Calculated properties

4H-Ag [P63/mmc], (0001) surface, 16.5 Å film / LDA / near-Fermi-level density of states (DOS, window half-width ≈ 0.2 eV): 0.289 states/eV per atom
Th-Cu compound Th2Cu [I4/mcm], (101) facet, 8.9 Å film / r²SCAN / E_vac − EF: 3.16 eV
MgZnSn2O6 (magnesium zinc tin oxide) [R3], neutral O monovacancy (VO) (site 1 of 2), 40-atom cell / PBEsol / average outward displacement of the defect's nearest neighbors: 0.028 Å / largest displacement magnitude among host-lattice atoms: 0.255 Å
rutile HfO2(001) surface, 19.4 Å film / vdW-DF-C09 / ionization potential (IP): 5.51 eV
MoSi2-type Au2Al / PBE (remark: doubtful: it includes the strain energy of another functional's geometry) / formation energy: -0.32 eV/atom; vs experimental value: Au2Al (γ): formation enthalpy = -104.7 kJ/mol
InGaZnO4 (indium gallium zinc oxide) [R3m], (11-20) facet, 8.3 Å film / PBEsol / CBM depth below vacuum: 4.75 eV
CsIO3 [R3m], N incorporated on the O sublattice (NO), 1 in 27 / r²SCAN / unit cell dimension a: 6.648 Å / c: 8.120 Å / mean shortest interatomic distance from the doping site: 1.911 Å / relative variation of the volume per atom: 0.446 %
Cd3Sb2P4 [P-43m] / optB88-vdW / computed VBM–CBM gap: 0.00 eV
HfTa2C3 (hafnium tantalum carbide) [P-3m1] / PBE / volume: 11.6 Å³/atom
In3AsSb2(010) surface [Imm2], 20.3 Å film / PBEsol / average nearest-neighbor distance ⟨dNN⟩: 2.695 Å / distance between the top and bottom atomic planes of the slab: 18.57 Å / shortest interatomic distance: 2.609 Å
FeTeS [Pmn21], (100) surface, 3.6 Å film / LDA+U (remark: doubtful) / ionization potential (IP): 5.30 eV
zincblende AlAs(110) surface [F-43m], 10.0 Å film / r²SCAN / CBM depth below vacuum: 4.44 eV; vs experimental value: AlAs (F-43m): electron affinity = 3.5 eV (300 K)
Li2TaNbO6 (lithium tantalum niobium oxide) [R3], neutral Nb monovacancy (VNb), 40-atom cell / PBEsol / computed widest DOS gap near the Fermi level EF: 2.179 eV / computed HOMO-LUMO gap: 0.000 eV
ordered Sc0.8In0.2N(100) surface [C2/m], 9.2 Å film / PBE / E_vac − EF: 3.13 eV
HfSTe [P3m1], 2D form, 2 layers / PBE+D3(BJ) (remark: doubtful) / E_vac − EF: 4.80 eV
tetragonal ZnF2, neutral F self-interstitial (F_i), 24-atom cell, Zn-rich / SevenNet-l3i5 (machine-learned potential) / E_form: 4.77 eV
Mo-Ni compound MoNi, slab cut parallel to the (001) plane, about 11 Å thick ({001} on the underlying tetragonal axes), with Nb for the outermost Mo / r²SCAN / near-Fermi-level density of states (DOS, window half-width ≈ 0.2 eV): 0.970 states/eV per atom / degree of spin polarisation around EF: 25.13 % / max. atomic spin moment ms: 0.577 μB
phi-In2Ag(101) surface, 6.6 Å film / PET-MAD-S 1.6 (machine-learned potential) / surface energy: 0.58 J/m²
KNbCl6 [P21], Hf substituting for Nb, 1 in 4 / PBE0 / computed widest DOS gap near the Fermi level EF: 2.534 eV / computed HOMO-LUMO gap: 0.944 eV / net spin magnetization integrated over the cell: 1 μB / max. atomic spin moment ms: 0.152 μB
Pt2O2SeS [Pm] / HSE06@PBE / computed VBM–CBM gap: 0.87 eV
TaWN2 (tantalum tungsten nitride) [P-6m2], (11-20) facet, 8.7 Å film / LDA (remark: doubtful: it includes the strain energy of another functional's geometry) / surface energy: 2.79 J/m²
fcc Co(001) surface, 10.4 Å film / PBEsol / average nearest-neighbor distance ⟨dNN⟩: 2.412 Å / distance between the top and bottom atomic planes of the slab: 8.554 Å / shortest interatomic distance: 2.400 Å
MgCdZnTe3 (magnesium cadmium zinc telluride) [P3m1], neutral Zn on the Mg site (ZnMg), 24-atom cell, from the pure elements / PBE / E_form: 0.85 eV
TiCoBi [F-43m], (110) surface, 6.3 Å film / PBEsol (remark: doubtful: the gap is so narrow that the bands may be crossed or inverted) / computed VBM–CBM gap: 0.02 eV